DFT results

1. C₂SSeTi₈ (C222): DFT (LDA) volume 15 Å³ per atom
2. Sc2ZnSnO6 (R3): DFT-PBE (remark: doubtful: it includes the strain energy of another functional's geometry) formation energy -2.5 eV per atom
3. 3R-MoSSe (R3m), two-dimensional (2D) nanosheet, 1 monolayer: DFT-HSE06 (remark: doubtful) electron affinity 4.2 eV
4. Fe₂SSe (P4/nmm), Se-site Sb, 25% Sb doping, +1.5% biaxial strain in the (001) plane: rev-vdW-DF2 lattice constant a 3.654 Å, lattice constant c 10.57 Å, mean distance from the doped site to its 4 nearest neighbours 2.525 Å
5. CNb₂P (P6₃/mmc), C-site N, 1 out of 8: DFT-PBEsol density of states within about 0.4 eV of the Fermi level 0.357 states/eV per atom
6. MoCoSi (F-43m), (110) surface, 9.8 Å film: DFT-r2SCAN work function 4.7 eV
7. InN₆Sc₂Y₃, (010)-oriented film, thickness ≈ 7 Å, indexed as {110} in the underlying tetragonal cell: DFT-PBE lattice constant a 4.728 Å, lattice constant b 4.758 Å, mean distance to the nearest neighbour 2.310 Å, height between the outermost atoms 4.815 Å
8. TiSn2S6 (P-3m1), Ta substituting for Ti, 1 in 4: vdW-DF2 (remark: doubtful) net spin moment of the cell 0.333 μB, largest spin moment on one atom 0.087 μB